First-principles data

Formula  System  Method  Remark  E(solute at its as-cleaved free-surface site) − E(solute on a substitutional site in bulk Cu) [eV]
Se at the fcc Cu Σ5 (210)[001] symmetric tilt GB  solute coverage of one atom per 0.86 nm²  r2SCAN  not checked against measurements  -2.58